First-principles data

CH3-terminated Si(111), one impact of a neutral 25 eV Ar atom, 0° incidence, line of flight 1.03 Å from a H atom sitting 2.3 Å above the top and 1.30 Å from another H atom sitting 2.3 Å above the top, T_slab = 0 K, depths below the topmost host atom (negative above) by r2SCAN molecular dynamics (remark: one trajectory, not a mean) → kinetic energy of the projectile at t = 41 fs 13.10 eV, kinetic energy of the projectile at t = 49.2 fs 10.17 eV, kinetic energy of the projectile at t = 84.9 fs 4.66 eV, kinetic energy of the projectile at t = 110.8 fs 0.93 eV, kinetic energy of the projectile at t = 135.3 fs 0.27 eV, kinetic energy of the projectile at t = 294.5 fs 0.35 eV